We ran rev-vdW-DF2 on the dissociation of adsorbed RhCl(PF3)2 into adsorbed Rh(PF3)2 and Cl on Al-precovered Rh(111) (11.4 Al atoms per nm²) (cell cross-section 1.57 nm^2) (remark: this method missed its lab check on clean surfaces' barriers; the surface itself rearranges; the layer rearranges into a lower form than its reference; an adsorbed state may be short-lived; it may split as it lands; counts from the reactant's rearranged layer; the top may be too high, as its layer is in a higher form than the reactant's; the search may have missed a lower arrangement of the layer) and found that its activation barrier from the adsorbed reactant is 0.07 eV. We ran RPBE//rev-vdW-DF2 on Zr(CH3C(CH2)CH3)Br3* → ZrBr3* + CH3C(CH2)CH3* on the Al-terminated D0_23-ZrAl3(110) surface (remark: close to its periodic image, so may depend on the cell's size) and found that its activation barrier from the adsorbed reactant is 0.99 eV. When the dissociation of adsorbed MoO2F2 into adsorbed MoOF2 and O on Zn-precovered Mo(110) (14.3 Zn atoms per nm²) (cell cross-section 1.12 nm^2) is calculated with RPBE//rev-vdW-DF2 (remark: the barrier may be too high, as the path starts above the reactants' lowest state), the activation barrier from the adsorbed reactant is 1.37 eV and the energy of the transition state relative to the gas-phase reactant is 1.41 eV. When the surface step AlH(CH3)2* → AlH(CH3)* + CH3* on Al-terminated θ-CuAl2(001) with a preadsorbed dmap coverage of 2.2 nm⁻² (1.83 nm² cell, dmap: 1-dimethylamino-2-propoxide) is calculated with rev-vdW-DF2 (remark: this method missed its lab check on clean surfaces' barriers; the layer rearranges into a higher form than its reference, and a lower one may exist; the surface itself rearranges), the activation barrier from the adsorbed reactant is 0.83 eV. We ran RPBE//rev-vdW-DF2 on the reaction Ir(C2H4)(Cp)* → Ir(C2H4)* + (Cp)* on Ir(111) (remark: an adsorbate's ring lies on the surface, and has nearly left its metal) and found that its activation barrier from the adsorbed reactant is 0.32 eV. When the reaction SiH3N(CH3)2* → N(CH3)2* + SiH3* on Si-terminated CoSi2(111) precovered with 6.3 CH2CHCH2 per nm² (1.12 nm² cell) is calculated with rev-vdW-DF2 (remark: this method missed its lab check on clean surfaces' barriers; the surface itself rearranges; the barrier may be too high, as the path starts above the reactants' lowest state; the layer rearranges into a higher form than its reference, and a lower one may exist; the search may have missed a lower arrangement of the layer; the barrier may be too low, as DFT didn't follow the whole path; a lower path may have been missed), the activation barrier from the adsorbed reactant is 7.03 eV. When CH3C(CH2)NCHCH* dissociation to CH2C(CH2)NCHCH* and H* on NiSi(010) with mixed Ni/Si termination (indexed with b < a < c) is calculated with r2SCAN+rVV10//rev-vdW-DF2 (remark: the same calculation in rev-vdW-DF2 missed its lab check), the activation barrier from the adsorbed reactant is 0.77 eV. When the reaction Hf(HCl)(NH2)CpCl* → Hf(NH2)CpCl* + HCl* on Hf/N-terminated HfN(100) is calculated with r2SCAN+rVV10//rev-vdW-DF2 (remark: the same calculation in rev-vdW-DF2 missed its lab check; a reactant or product has no intact minimum), the activation barrier from the adsorbed reactant is 0.13 eV.